Computed values

At the BEEF-vdW level, tetragonal LaIrGaN (space group P4/nmm) shows a cell volume per atom of 18 A^3/atom.
According to PBEsol, K3Ag3Sb2 (space group R-3m) has a hole effective mass (harmonic mean over directions) of 0.520 m_0, a Voigt–Reuss–Hill shear modulus of 11.11 GPa, an E_VRH of 28.57 GPa, an elastic stiffness c11 of 40.05 GPa, an elastic stiffness c12 of 12.95 GPa and an elastic stiffness c13 of 13.28 GPa.
According to optB86b-vdW, hexagonal NbAu2 (space group P6/mmm) (at 4 GPa) has a density of electronic states g(E) within roughly 0.2 eV on either side of the Fermi level of 0.315 states/eV per atom and a Fermi-surface average of vF of 6.178 10⁵ m/s.
According to PBEsol, hexagonal RbZnP (space group P6_3/mmc) has a hole effective mass (harmonic mean over directions) of 0.180 m_0, a Voigt–Reuss–Hill shear modulus of 27.87 GPa, an E_VRH of 67.97 GPa, an elastic stiffness c11 of 112.8 GPa and an elastic stiffness c12 of 32.02 GPa.